Calculated properties

* (101) surface of α-cristobalite SiO2 with 4.9 Q³ silanols/nm², band of the Si-O stretch of OH bonded to Si (one mode per cell) at the reacting site before the step O-HfCl(OH)2* + H2O → O-Hf(OH)3* + HCl (earlier: HfCl4 binds at O-H and loses Cl as HCl, then H2O replaces the grafted group's Cl with OH, releasing HCl (twice)), 1.6 nm² supercell: DFT-PBEsol (remark: such values missed their lab check in r2SCAN+rVV10) harmonic wavenumber 941 1/cm